{"compound": "TaNbGe2Si2", "space_group": "Cm", "method": "PET-OMAD-S (machine-learned potential)", "lowest optical phonon at the zone centre (negative if imaginary) [cm⁻¹]": 138.5}